We ran r2SCAN on GaIn4Ag8 (Pmm2, No. 25) and found that its resistivity times mean free path along worst axis is 18.6 ×10⁻¹⁶ Ω m².
When Pt3Mg2Sc (P4/mmm, No. 123) is calculated with r2SCAN, the volume is 16.3 Å³ per atom.
When Zn2Ir2Ni3 (C2/m, No. 12) is calculated with r2SCAN, the volume is 12.4 Å³ per atom.
We ran r2SCAN on EuBN2 (R-3c, No. 167) and found that its electrons per atom (filled shells, N 2p) is 4.0 and its band centre from the Fermi level (filled shells, N 2p) is -2.91 eV.